tetragonal Ir₂PtNiAl₂ (P4mm) was studied in DFT (r2SCAN), where its V/N equals 13.3 Å³/atom.

Within DFT (LDA), rhombohedral CaGa₂As₂ (R3̄m) is found to have a V/N of 21.8 Å³/atom.